Compound  Symmetry  System  Theory  Remark  Result
MgS5Te3Zn7  Cm, monoclinic  Hg atom occupying a Zn lattice site (HgZn) (site 4 of 7), 1-in-14 replacement  r²SCAN  -  calculated widest gap near the Fermi level 1.248 eV; calculated gap between filled and empty levels 1.248 eV
Cl2PtTe  P21/m, monoclinic  O atom occupying a Cl lattice site (OCl) (1-fold site), 1-in-16 replacement  r2SCAN+rVV10  -  calculated widest gap near the Fermi level 0.997 eV; calculated gap between filled and empty levels 0.209 eV
O7Si2TiY  C2, monoclinic  H atom occupying an O lattice site (HO) (site 2 of 4), H doping level: 4.76%  GGA-PBEsol  -  calculated widest gap near the Fermi level 3.627 eV; calculated gap between filled and empty levels 0.060 eV
Al2In4P5Sb  P1, triclinic  Sn atom occupying a P lattice site (SnP) (site 4 of 5), 1-in-10 replacement  DD-r2SCANH  doubtful: a missing or small moment may come from starting with too little spin, or none  calculated widest gap near the Fermi level 0.713 eV; net spin moment of the cell 0.000 μB; largest spin moment on one atom 0.000 μB